DFT results

The band of the bend of SiH bonded to Ge and two Si (2 modes per cell) at the reacting site after the step SiH2Cl2(g) → SiHCl2* + H* (at the two atoms of one dimer (bare Si and bare Si)) on clean Si0.75Ge0.25(001)-2×1 (2.4 nm² cell) was studied in PBEsol (remark: not checked against measurements; the product may have lower forms), where its infrared intensity per cell for polarization perpendicular to the surface equals 0.6 km/mol.

the 33.3° [111] asymmetric tilt grain boundary (-1 7 -6)/(-2 3 -1) in fcc Rh was studied in LAK + Landauer transport (remark: the same calculation in r2SCAN missed its lab check), where its specific resistance equals 0.474 fΩ m², its mean electron reflection probability equals 52.5 % and its areal Landauer conductance equals 1.108 ×10¹⁵ S/m².

Within LAK ΔSCF on r2SCAN geometries, an O atom (neighbours In at 2.05 Å (which has 6 O), In at 2.10 Å (5 O), In at 2.19 Å (6 O), In at 2.28 Å (5 O)) in a-In–Ga–Zn–O with cation ratio In:Ga:Zn = 1:2:1 (pristine structure from quench run 3) (remark: not checked against measurements; a learned potential made the glass) is found to have an O 1s binding energy relative to the average for oxygen in the defect-free film of -0.23 eV.

Within ωB97M-V//ωB97X-D3(BJ), the gas-phase dissociation HfEtCl3⁺ → HfCl3⁺ + C2H5 (remark: not checked against measurements) is found to have an E_diss at 0 K of 1.88 eV.

The etch step (*N)2(*NH)Si(OH) + H2O(g) → (*N)2Si(OH)2···*NH2 (H2O adding across the Si-N back bond (to *NH), with a neighbouring group of the surface as the proton's relay) on β-Si3N4(0001) with a mixed termination of 6.0 NH2 nm⁻² and 6.0 NH nm⁻² (cell area 1.50 nm²) was studied in HSE06-D3(BJ)//r2SCAN+rVV10 with a CCSD(T) cluster correction (remark: r2SCAN+rVV10 missed its lab check on barriers), where its E(TS) − E(adsorbed reactants) equals 2.22 eV, its ΔE‡ measured from the separated reactants equals 1.71 eV and its E_a,rev equals 0.60 eV.

Vacancy-assisted aluminum migration in hafnium(III) nitride (Fm-3m) (on the N sublattice, in a pair with one N vacancy) was studied in r²SCAN (remark: not checked against measurements; activation energies built on it missed their lab check), where its E_m (3D) equals 2.72 eV and its maximum saddle-point energy of the dopant-moving jumps, with the lowest dopant–vacancy pair as zero equals 2.72 eV.

the reaction NH2OH + SiH2(SiH3)2 → SiH(ONH2)(SiH3)2 + H2 in aqueous solution (pure water as a continuum only, non-dissociated solutes at 1 mol/L) was studied in DLPNO-CCSD(T)/CBS//B3LYP-D4 plus ωB97M-V/SMD solvation (remark: checked against only a few measurements), where its free-energy change ΔG from reactants to products at 25 °C equals -33.9 kJ/mol.

the third transition state in the aqueous cleavage of the Si-Si bond of Si(OH)3-SiH3 (a cluster model of silicon) by OH⁻ (1 further explicit water, etchant at 1 mol/L, associative path; at this point: H transfer) was studied in ωB97M-V/SMD//B3LYP-D4, where its q_IAO(central Si) equals 1.90 e and its IAO atomic charge on the departing Si atom equals 0.01 e.

Ti(NH2)I4(a) → Ti(NH2)I3(a) + I(a) on TiN(100)-N/Ti was studied in harmonic transition-state theory on optB88-vdW//rev-vdW-DF2 (remark: the same calculation in rev-vdW-DF2 missed its lab check on barriers), where its log₁₀ of the forward rate constant k_f (s⁻¹) at 200 °C equals 9.8, its log₁₀ of the forward rate constant k_f (s⁻¹) at 300 °C equals 10.3, its log₁₀ of the forward rate constant k_f (s⁻¹) at 400 °C equals 10.6 and its common logarithm of the rate constant of the back reaction in s⁻¹ per site, at 300 °C and unit coverages equals 0.5.

the insertion SiHCl3(g) + SiCl2(g) → SiHCl2SiCl3(g) was studied in transition-state theory with Eckart tunneling on ωB97M-V//ωB97X-D3(BJ) (remark: this method missed its lab check on rates; may be far slower at low pressure), where its log10 P_rxn (per collision, T = 100 °C, high-pressure limit) equals -13.2, its log10 P_rxn (per collision, T = 200 °C, high-pressure limit) equals -11.6, its log10 P_rxn (per collision, T = 300 °C, high-pressure limit) equals -10.5 and its log10 P_rxn (per collision, T = 400 °C, high-pressure limit) equals -9.8.

Zr on Ga's site in beta-Ga2O3 (C2/m) (octahedral Ga site, charge +1) was studied in HSE06, where its d_Zr–O (2 nearest O) equals 2.02 Å, its force constant k of the Zr–O stretch (2 nearest O atoms) equals 11.2 eV/Å², its interatomic distance r(Zr–O) to the 3rd closest O atom equals 2.04 Å, its spring constant for stretching between zirconium and the 3rd closest oxygen atom equals 9.6 eV/Å², its separation between zirconium and its 4th closest neighboring oxygen atom equals 2.12 Å and its Zr–O stretching force constant for the 4th nearest O atom equals 5.9 eV/Å².

Within r2SCAN-D4//PBE0-D3(BJ), the gas-phase reaction SiMeCl3 + H2O → SiMeCl2(OH) + HCl is found to have a 298 K reaction enthalpy of -17.7 kJ/mol.

the gas-phase ion-pair formation e⁻ + GeMe3F → GeMe3⁺ + F⁻ + e⁻ was studied in B2GP-PLYP-D3(BJ)//ωB97X-D3(BJ) (remark: not checked against measurements), where its thermochemical reaction threshold ΔE(0 K) equals 8.66 eV.

the reaction Sc(Me-amd)3* → Sc(Me-amd)2* + Me-amd* on Al/Sc-terminated Al3Sc(111) (Me-amd: N,N'-dimethylacetamidinate) was studied in RPBE//rev-vdW-DF2 (remark: this method puts whole depositions too far uphill), where its energy of reaction with all species adsorbed separately equals -0.38 eV.

Si–Si scission in Si(OH)3-SiH3 (Si cluster model) by HO2⁻ in water without O–O scission (with 3 extra explicit water molecules and 1 M etchant, via an associative route) was studied in r2SCAN-D4/SMD//B3LYP-D4 (remark: this method missed its lab check; the change with temperature is unreliable), where its base-10 logarithm of the per-bond Eyring rate in s⁻¹ at 80 °C and an etchant concentration of 1 mol L⁻¹ equals 4.9.

The reaction HF(g) → HF(surface, split or whole) on reconstructed hydroxylated (0001) surface of hexagonal La2O3, carrying OH groups, following adsorption of 3.3 HF per nm² (1.20 nm² supercell) was studied in RPBE//r2SCAN+rVV10 (remark: not checked against measurements; a rebuilt layer, which a real surface needn't reach), where its average reaction energy from zero to this coverage equals -1.50 eV and its mean ΔE_rxn from 1.7 nm⁻² up to this coverage equals -1.64 eV.